First-principles data

| Formula | Space group | System | Theory | Remark | Result |
|---|---|---|---|---|---|
| CoAg2Cu | P4mm, No. 99 | (110)-oriented surface, 7.7 Å film | PBEsol | - | work function 4.5 eV |
| MnP-type NiSi | - | (001)-oriented surface, 5.6 Å film | PBE | - | surface energy per unit area 1.8 J m⁻² |
| WGeSi | I4mm, No. 107 | substitutional bismuth impurity at the germanium site, 1 in 9 | PBEsol | - | electronic density of states near the Fermi level (within about 0.4 eV) 0.219 states/eV per atom |
| Pb6S3Se2Te | C2/m, No. 12 | - | PBEsol | doubtful: the gap is so narrow that the bands may be inverted | conduction-band effective mass 0.11 m₀ |
| GaBNSb | R3m, No. 160 | - | PET-OMat-S (machine-learned potential) | - | atomic volume 16 Å³/atom |
| YSc2InN4 | R3m, No. 160 | substitutional magnesium impurity at the scandium site (site 1 of 2), under -2.4% of biaxial strain in the (0001) plane, 25% Mg | r²SCAN+rVV10 | - | calculated max. energy gap near EF 0.889 eV; calculated occupied-unoccupied gap 0.000 eV |
| NaAlI4 | Pnma | K substituting for Na, 1 in 4 | PBE | doubtful: it includes the strain energy of another functional's geometry | ΔE_sub -0.6 eV |
| L11 PtCu | R-3m, No. 166 | (10-10)-oriented surface, 3.9 Å film | PBEsol | - | work function 5.4 eV |